DFT results

According to rev-vdW-DF2, the NH2/Ir(211) adsorption system has a sum of net atomic Bader charges over the adsorbate of -0.22 e, a ΔΦ upon adsorption (1 adsorbate per 1.09 nm²) of -0.56 eV and a top harmonic vibrational frequency of the adsorbed species of 3450 cm⁻¹.
According to PBEsol, Al cluster with 2 atoms on Pt(111) (most stable configuration found, no reaction with the surface) (remark: the same calculation in r2SCAN+rVV10 missed its lab check) has an E_b/n relative to isolated adatoms (positive = attractive) of -0.05 eV, an E_detach (one atom to an isolated adatom) of -0.10 eV, an energy per metal atom referenced to the bulk phase of the metal of -1.32 eV and an energy released per atom on forming the adsorbed cluster from free gas-phase atoms (positive if exothermic) of 5.13 eV.
According to r2SCAN, an O atom (bonded to 4 Zn; 3.34 Å from the defect) at interstitial H (charge -1; as a hydroxyl; nearest metals Zn at 2.2 Å, Zn at 2.4 Å, Zn at 2.4 Å, Ga at 2.6 Å and In at 2.9 Å) in amorphous In-Ga-Zn-O (In:Ga:Zn = 1:1:4) (remark: not checked against measurements; a learned potential made the glass; it may ionize in a larger cell; metals trap two of the electrons, and in HSE06 such forms are almost never as stable as charge +1; without the cell's charged background, about 0.2 eV higher per unit of positive charge; with the core hole its sign may differ) has an initial-state O 1s core-level shift (CLS) from the mean O binding energy in the defect-free film of -0.50 eV and a defect-induced initial-state shift in the O 1s binding energy of the same atom of -0.20 eV.
According to r2SCAN-D4/SMD//B3LYP-D4, the breaking of the Zr-O bond in a cluster model of ZrO2, ZrF3-OZr(OH)3, on reaction with F⁻ in the aqueous phase (3 addl. explicit H2O, 1 M etchant, alt. path (not lowest found), ligand association at the metal first) (remark: this method missed its lab check; the metal has fewer neighbors than in many solids, so may react far more easily than its film; the metal may hold too few waters; ωB97M-V's barriers on metals are below measured ones; forms with a further bridge, which can be much lower, were left out) has a Δ‡G at 25 °C (greatest increase from the reactants or any preceding local minimum) of 64.2 kJ/mol.
At the transition-state theory on optB88-vdW//r2SCAN+rVV10 level, the reaction NH2* + iPrOH → OiPr* + NH3 (iPrOH = isopropanol) on amorphous Si3N4 with 4.3 NH2 and 4.3 NH per nm² (1.16 nm² cell, gas at 10 Pa) (remark: r2SCAN+rVV10 missed its lab check on sticking probabilities; its edge-sharing tetrahedra may be unusually reactive; one patch of a glass that a learned potential made; the slab has a lower form; with estimated vibrations) shows a common logarithm of the net per-site reaction rate in s⁻¹ at 150 °C, competition from other reactions ignored of -7.8, a common logarithm of the net per-site reaction rate in s⁻¹ at 250 °C, competition from other reactions ignored of -6.5, a common logarithm of the net per-site reaction rate in s⁻¹ at 350 °C, competition from other reactions ignored of -5.6 and a common logarithm of the net per-site reaction rate in s⁻¹ at 450 °C, competition from other reactions ignored of -4.9.
According to r2SCAN, Si at the Σ5 symmetric tilt grain boundary on the (210) plane with [001] tilt axis in fcc Cu (1 solute atom per 0.86 nm²) (remark: not checked against measurements) has an E_seg^FS (substitutional site in bulk Cu → most stable site on either fracture surface, negative = bound) of -0.48 eV.
At the r2SCAN+rVV10 level, the tetragonal (P42/nmc) phase of Hf0.5Zr0.5O2 doped with Zn on 3.12% of cation sites, with 1.56% of the O sites vacant for charge compensation (in-plane lattice fixed to the polar phase's (001) plane at -2% biaxial strain, most stable orientation of this phase, one Zr16Hf15ZnO63 special quasirandom structure) (remark: not checked against measurements) shows a shortest pseudocubic lattice parameter of 4.937 Å, a pseudocubic lattice parameter b_pc, with a_pc ≤ b_pc ≤ c_pc of 5.138 Å and a longest pseudocubic lattice parameter of 5.204 Å.
At the PBEsol + transition-state theory with r2SCAN vibrations level, Lu_Si–V_Si defect complex in lutetium monosilicide (space group Cmcm, #63) (remark: the same calculation in r2SCAN missed its lab check on diffusion in compounds) shows a base-10 logarithm of the c-axis defect diffusivity in cm²/s at 300 °C of -20.9.
According to PBE0-D3(BJ)//ωB97X-D3(BJ), the vapor-phase ligand metathesis of NbI5 with Si2H6 giving NbHI4 and SiH3SiH2I (remark: not checked against measurements) has a ΔH_rxn at 298 K of 2.3 kJ/mol.
According to ωB97M(2)//PBE0-D3(BJ), the gas-phase reaction CrO2H2 → CrO2H + H (remark: not checked against measurements) has a reaction enthalpy for bond cleavage at 298 K of 254.4 kJ/mol.
At the r2SCAN level, polar orthorhombic (Pca21) Hf0.5Zr0.5O2 with Cd on 3.12% of the cation sites and compensating vacancies on 1.56% of the O sites (stress-free, one quasi-random Zr16Hf15CdO63 cell, uniform polarization reversal through the tetragonal structure) (remark: not checked against measurements) shows a ΔE_sw (switching barrier) of 49.2 meV per formula unit, an energy of the polarization-reversed state with respect to the starting state, for a fixed dopant arrangement of 12.1 meV per formula unit and a spontaneous polarization P_s (half the switched charge along c) of 47.9 μC/cm².
According to optB88-vdW//r2SCAN+rVV10, an inhibitor layer of acetic acid (bound by AcOH + OH* → C2H3O2* + H2O) on hydroxylated ZrO2(-111) in the monoclinic phase, with 4.5 bridging OH/nm² (1.33 nm² supercell) (remark: r2SCAN+rVV10 missed its lab check on layers' densities and losses) has a saturation coverage θ_sat (filled until no sites remain or further molecules gain over 1.0 eV less than the first) of 4.5 molecules per nm².
According to r2SCAN, a Zn atom (bonded to 4 O; 3.58 Å from the defect) at interstitial H (charge -1; as H on metal; nearest metals Zn at 1.6 Å, In at 2.1 Å, Ga at 2.3 Å, Ga at 2.9 Å and Ga at 3.0 Å) in InGaZnO4 (amorphous, quench rate = 270 K/ps) (remark: such values missed their lab check; a learned potential made the glass; usually not the lowest form at this charge) has a C_Q (e²qQ/h) of ⁶⁷Zn of 19.2 MHz and an electric field gradient asymmetry parameter of 0.62.
At the HISS + one-dimensional multiphonon theory with HSE06 coupling level, Zn on Si's site in Si2N2O (space group Cmc21) (net spin 1 μB at charge -1 and 0 μB at charge -2) (remark: from an extrapolated curve; other routes probably dominate; such values missed their lab check badly, and real capture can be far faster) shows a σ_p (direct multiphonon, 300 K, q = -2) of 6.1e-16 cm².
At the r2SCAN level, a freestanding NW (wire axis ∥ [100], D = 1.73 nm) of scandium trialuminide (space group Pm-3m, #221) (Al42Sc14 per period, 56 atoms in total) shows a fraction of bulk bonds broken in the ideal cut (bond cutoff 3.47 Å) of 17 % and a fraction of undercoordinated atoms in the ideal bulk-cut structure of 50 %.
According to r2SCAN-D4//ωB97X-D3(BJ), the pre-reaction complex in the gas-phase reaction of WCl5 with Si(OH)(CH3)(OSiH3)2 to give W(OSi(CH3)(OSiH3)2)Cl4 and HCl (doublet; second reactant: a molecular model of a silanol beside a methyl; surface modeled: a low-k organosilicate) (remark: not checked against measurements; strong spin-orbit coupling is left out) has a 298 K enthalpy referenced to the isolated reactants of -80.8 kJ/mol.
According to rev-vdW-DF2 on r2SCAN+rVV10 geometries, one CO2 molecule in silicon oxycarbide (amorphous, 9 at% C, 0 at% H, model formula Si42C10O64) (bottleneck of one simulation cell, ring of 10 Si + 1 C + 9 O, centred 2.43 Å from the closest atom of the pristine glass, closest contact C···O 2.52 Å) (remark: not checked against measurements; the glass is a bond-switching model; for the intact gas, which may also react with the glass) has a permeation barrier (highest point on the lowest-barrier path through the glass, relative to the free gas) of 0.55 eV and an E_a for diffusion (highest transition state on the easiest route through the glass vs. the most stable site) of 1.01 eV.
At the r2SCAN level, Zr at the coincidence interface of Cu(111) with bcc Ta(110) (one solute atom per 0.78 nm², matched at 14:10 surface cells, rotated by 10.2°, Ta strained by 3.1% and -2.7%) (remark: not checked against measurements; an idealized interface, with no sites tried inside the Ta) shows a lowest segregation energy, referenced to a substitutional site in bulk Cu (negative values favour segregation) of -0.43 eV.
According to r2SCAN+rVV10//rev-vdW-DF2, SiCl2CH3 adsorbate on TaSi2(10-12), Si-terminated (remark: the same calculation in rev-vdW-DF2 missed its lab check) has a reaction energy of formation from gaseous CH4, SiH4, HCl and H2 of -2.30 eV.
At the transition-state theory with Eckart tunneling on ωB97M-V//ωB97X-D3(BJ) level, the gas-phase reaction Ru(chd)(CO)2 + Si(OH)(OSiH3)3 → RuH(OSi(OSiH3)3)(chd)(CO)2 (second reactant: a molecular model of a lone silanol; surface modeled: silica; chd: 1,3-cyclohexadiene) (remark: not checked against measurements; part of the path wasn't followed, so the barrier may be higher) shows a common logarithm of the limiting high-pressure reaction probability per collision at 100 °C of -15.9, a common logarithm of the limiting high-pressure reaction probability per collision at 200 °C of -14.3, a common logarithm of the limiting high-pressure reaction probability per collision at 300 °C of -13.3 and a common logarithm of the limiting high-pressure reaction probability per collision at 400 °C of -12.6.
At the harmonic transition-state theory on optB88-vdW//rev-vdW-DF2 level, CH3CCH2(ads) → CH3CCH(ads) + H(ads) on Al-terminated γ-TiAl(110) (remark: the same calculation in rev-vdW-DF2 missed its lab check on barriers) shows a base-10 logarithm of the forward reaction rate constant in s⁻¹ at 200 °C of 11.2, a base-10 logarithm of the forward reaction rate constant in s⁻¹ at 300 °C of 11.6, a base-10 logarithm of the forward reaction rate constant in s⁻¹ at 400 °C of 11.9 and a log10 of the reverse reaction rate per site in s⁻¹ at unit coverages and 300 °C of 4.0.
At the r2SCAN+rVV10 level, a complex of substitutional Ge_B and a neighboring H adatom in an isolated h-BN monolayer (remark: such values missed their lab check) shows a (+/0) charge transition level above the VBM of -0.95 eV, a vacuum-referenced (+1/0) charge transition level of -6.99 eV, a (0/-) charge transition level above the VBM of 5.13 eV and a vacuum-referenced (0/-1) charge transition level of -0.91 eV.
At the RPBE level, tantalum (space group Im-3m, #229) (tensile loading in the [210] direction, uniaxial stress state) (remark: the same calculation in r2SCAN missed its lab check) shows an ideal tensile strength (ITS, first local maximum in true stress) of 15.3 GPa.
At the r2SCAN level, MoSi2 (C11b), (112)[1-10] symmetric tilt GB, Ag on Mo site (1 solute atom per 0.82 nm²) (remark: not checked against measurements) shows a Rice-Wang strengthening energy per solute atom (positive = strengthening, negative = embrittling), solute in its most stable site on either fracture surface of -2.37 eV, a ΔW_sep per unit area with the solute on its preferred fracture surface, at the most stable site of -0.46 J m⁻² and an energy to transfer the solute from a substitutional site in bulk MoSi2 to its most stable site on either fracture surface of -3.27 eV.
At the PBEsol level, the band of the symmetric Si-O stretch of OH bonded to Si (mixed with the Si-O stretch of OH bonded to Si; motion of the slab's own bonds; one mode per cell) on a-SiO2 surface at a coverage of 4.1 OH/nm² (cell area 1.5 nm²) (remark: such values missed their lab check in r2SCAN+rVV10; one small patch, and a learned potential made the glass) shows a harmonic wavenumber of 876 cm⁻¹.
According to PBEsol with a finer k-mesh on r2SCAN+rVV10 geometries, the short-circuited V/PbTiO3/V heterostructure (tetragonal P4mm film, all layers (001)-oriented) (17 cation layers, TiO2-terminated, bcc V strained to match the film, abrupt interfaces, single domain) (remark: the same calculation in r2SCAN+rVV10 missed its lab check; the electrode is strained by up to 7.9%; sensitive to the k-mesh; carriers spilled into the film in r2SCAN+rVV10, so barriers and fields reflect a pinned band edge, not the interface; includes any change in the interface's bonding) has an n-type Schottky barrier for P away from the electrode relative to P toward it of 0.45 eV.
According to r2SCAN molecular dynamics, one impact of a neutral 5 eV Cl atom on monolayer of MoS2 (incident along the normal, on a line that passes 1.44 Å from S at the top and 1.89 Å from S at the top, slab at 0 K, depths below the host's highest atom, negative above it) (remark: one trajectory, not a mean) has a projectile KE after 1.3 fs of 5.28 eV, a projectile KE after 13 fs of 5.43 eV, a projectile KE after 24.5 fs of 5.40 eV, a projectile KE after 36.6 fs of 4.15 eV, a projectile KE after 51 fs of 0.48 eV and a projectile KE after 65.5 fs of 0.46 eV.
At the r2SCAN level, an H atom (neighbours Ga at 1.65 Å (which has 3 O), Zn at 1.85 Å (4 O); nearest O at 2.84 and 2.85 Å) at an O vacancy holding one H (charge +1; as H on metal; the missing O was bonded to 2 Ga and 1 Zn; nearest metals Ga at 1.8 Å, Zn at 1.9 Å, Zn at 2.5 Å, Ga at 3.2 Å and Zn at 3.6 Å) in amorphous oxide of Ga and Zn in the atomic ratio 1:2 (remark: such values missed their lab check, which had only other elements; a learned potential made the glass; includes a lasting rearrangement of the glass) shows a quadrupolar coupling C_Q(²H) of 0.056 MHz and an electric field gradient asymmetry parameter of 0.40.
At the r2SCAN with HSE06 band edges level, Nb on Hf's site in monoclinic HfO2 (space group P21/c) (remark: less sure for a partly filled d or f shell; a charge may not be stable; the host's gap may be too narrow; this method missed its lab check) shows a (-/2-) charge transition level above the VBM of 5.66 eV and a (-/2-) charge transition level below the CBM of 0.03 eV.
At the r2SCAN level, diamond-cubic Ge (Fd-3m) with 3.12% of its atoms replaced by Al (1.4×10²¹ cm⁻³) (periodic neutral impurities, r2SCAN lattice of the undoped host, spin-orbit coupling neglected, conduction band minimum taken at the L point) (remark: not checked against measurements) shows a change in energy on doping of the lowest level arising from the conduction band edge splitting of 0.057 eV, a spectral weight of the lowest level of the split conduction band edge of 74 %, a dopant-induced shift of the second-lowest CBM sublevel of 0.409 eV and a spectral weight carried by the second-lowest level arising from the conduction-band-edge splitting of 20 %.
According to r2SCAN on r2SCAN+rVV10 geometries, an N atom (in C2H6N; bonded to 2 C, and to Ti of the surface) of the adsorbed product of the step Hf(NMe2)4 → Hf(NMe2)3* + NMe2* on bare TiN(100) (coverage 0.86 per nm²) (remark: the program warned about the relaxation's electronic state; the product may have lower forms) has a net Bader charge of the nitrogen atom in the ground state of -1.24 e.
At the HSE06 level, a S_i center in wurtzite aluminum nitride (space group P63mc, #186) (lowest-energy state along the hop path) (remark: not checked against measurements) shows an Ω_rel at q = 0 of 18.7 Å³.